Calculated properties

Task: estimate the r²SCAN result for the (110) surface plane of tetragonal TbMo2Al4 intermetallic in I4/mmm, tetragonal.
Answer: surface energy 1.8 J/m²

Task: estimate the r²SCAN result for monoclinic niobium molybdenum silicide Nb5Mo5Si6(31-1) in Cm, monoclinic.
Answer: surface energy 2.4 J/m²